DFT (PBEsol) gives YInTi2O7 in Imma, orthorhombic (remark: doubtful) a harmonic mean of the directional hole effective masses of 0.988 m_0.
hybrid DFT (HSE06) gives LuBiC3N6 in R3, rhombohedral (+2% biaxial (0001) strain at constant perpendicular cell length) (remark: doubtful) a harmonic mean of the directional hole effective masses of 2.083 m_0.
r2SCAN+D3(BJ) gives C10H4Cl5NO2S in P-1, triclinic (uniaxial strain ε = -3% along [001]) (remark: doubtful) a harmonic mean of the directional hole effective masses of 3.525 m_0.
optPBE-vdW gives ordered GeSe0.75Te0.25 in Pm, monoclinic (uniaxially strained by +1.6% along [010], zero transverse strain) a harmonic mean of the directional hole effective masses of 0.552 m_0, a strain energy per atom of 1.302 meV/atom and a uniaxial tensile stress (negative in compression) of 1.056 GPa.
DFT (LDA) predicts that ordered Hf0.5Ti0.5O2 in Pm, monoclinic has a harmonic mean of the directional hole effective masses of 1.309 m_0.
r2SCAN+D3(BJ) predicts that RuO4 in C2/c, monoclinic (at 1 gigapascals) (remark: doubtful) has a harmonic mean of the directional hole effective masses of 2.180 m_0.
rSCAN gives wurtzite CdTe in P63mc, hexagonal (under +1.2% shear between [11-20] and [1-100]) a harmonic mean of the directional hole effective masses of 0.251 m_0, a strain energy per atom of 0.196 meV/atom and a shear component of the stress tensor of 0.159 GPa. When unstrained CdTe (zincblende, F-43m) is measured, the hole mass is 0.63 m_e (300 K).
r2SCAN+D3(BJ) predicts that GaAlSe3 in Cmc21 (+1% uniaxial strain along [001]) has a harmonic mean of the directional hole effective masses of 0.715 m_0, a strain energy per atom of 0.810 meV/atom and a uniaxial tensile stress (negative in compression) of 1.235 GPa.
DFT (r2SCAN) predicts that Pb4GeS2Se3 in R-3m, rhombohedral (remark: doubtful) has a harmonic mean of the directional hole effective masses of 0.125 m_0.
r2SCAN+rVV10 gives BaPbO2 in P4/mmm, tetragonal a harmonic mean of the directional hole effective masses of 0.194 m_0.
SCAN predicts that SrBiSbB2O7 in R3, rhombohedral has a harmonic mean of the directional hole effective masses of 1.544 m_0.
DFT (r2SCAN) gives CdI2-type SiS2 (at 2 gigapascals) (remark: doubtful) a harmonic mean of the directional hole effective masses of 0.615 m_0.